First-principles data

With r²SCAN, we obtain for a (100)-oriented GeSiSe4 surface (space group I-4) a γ_surf of 0.4 J/m².

With r2SCAN+rVV10, we obtain for the (110) surface of cesium yttrium cadmium selenide (CsYCdSe3) (space group Cmcm) a γ_surf of 0.5 J/m².

With r²SCAN, we obtain for the (010) surface of strontium vanadium oxide (Sr8V6O19) (space group C2/m) a γ_surf of 0.7 J/m².

Calculations on a (001)-oriented Ni8Si2P surface (space group C2/m) (ISPIN = 1) with r²SCAN yield a γ_surf of 2.2 J/m².